{"compound": "CaBi6O4(PO4)4", "space_group": "P-1", "method": "DFT-r2SCAN", "mean Bader charge on calcium atoms [e]": 1.67, "mean Bader charge on bismuth atoms [e]": 2.06, "mean Bader charge on phosphorus atoms [e]": 3.86, "mean Bader charge on oxygen atoms [e]": -1.47}
{"compound": "Y2MgMnO6", "space_group": "C2/m", "method": "r2SCAN+U", "mean Bader charge on yttrium atoms [e]": 2.24, "mean Bader charge on magnesium atoms [e]": 1.75, "mean Bader charge on manganese atoms [e]": 2.01, "mean Bader charge on oxygen atoms [e]": -1.37}
{"compound": "SrAgZn2Ge", "space_group": "Imm2", "method": "DFT-r2SCAN", "mean Bader charge on strontium atoms [e]": 1.39, "mean Bader charge on silver atoms [e]": -0.44, "mean Bader charge on zinc atoms [e]": -0.11, "mean Bader charge on germanium atoms [e]": -0.74}
{"compound": "Ca3Rh2Ga9", "space_group": "Immm", "method": "DFT-r2SCAN", "mean Bader charge on calcium atoms [e]": 1.35, "mean Bader charge on rhodium atoms [e]": -0.89, "mean Bader charge on gallium atoms [e]": -0.25}
{"compound": "La6GeSb2S3", "space_group": "C2/m", "method": "r2SCAN+rVV10", "mean Bader charge on lanthanum atoms [e]": 1.60, "mean Bader charge on germanium atoms [e]": -1.87, "mean Bader charge on antimony atoms [e]": -1.63, "mean Bader charge on sulfur atoms [e]": -1.48}
{"compound": "Y2Co3AlGe4", "space_group": "P-4m2", "method": "DFT-r2SCAN", "mean Bader charge on yttrium atoms [e]": 1.72, "mean Bader charge on cobalt atoms [e]": -0.52, "mean Bader charge on aluminum atoms [e]": 1.65, "mean Bader charge on germanium atoms [e]": -0.88}
{"compound": "LaPd3Ge", "space_group": "Cmcm", "method": "DFT-r2SCAN", "mean Bader charge on lanthanum atoms [e]": 1.64, "mean Bader charge on palladium atoms [e]": -0.58, "mean Bader charge on germanium atoms [e]": 0.11}
{"compound": "Mg4PdCu2", "space_group": "R-3m", "method": "DFT-r2SCAN", "mean Bader charge on magnesium atoms [e]": 1.50, "mean Bader charge on palladium atoms [e]": -2.04, "mean Bader charge on copper atoms [e]": -1.97}
{"compound": "Ta2Pd3Pt2", "space_group": "C2/m", "method": "DFT-r2SCAN", "mean Bader charge on tantalum atoms [e]": 1.67, "mean Bader charge on palladium atoms [e]": -0.48, "mean Bader charge on platinum atoms [e]": -0.95}
{"compound": "Sc2Ru3Al", "space_group": "P6_3/mmc", "method": "DFT-r2SCAN", "mean Bader charge on scandium atoms [e]": 1.54, "mean Bader charge on ruthenium atoms [e]": -1.53, "mean Bader charge on aluminum atoms [e]": 1.50}
{"compound": "Y6GeSb2Se3", "space_group": "C2/m", "method": "r2SCAN+rVV10", "mean Bader charge on yttrium atoms [e]": 1.73, "mean Bader charge on germanium atoms [e]": -2.16, "mean Bader charge on antimony atoms [e]": -1.81, "mean Bader charge on selenium atoms [e]": -1.55}
{"compound": "Ca(OH)2", "space_group": "P-3m1", "method": "r2SCAN+rVV10", "mean Bader charge on calcium atoms [e]": 1.62, "mean Bader charge on oxygen atoms [e]": -1.37, "mean Bader charge on hydrogen atoms [e]": 0.56}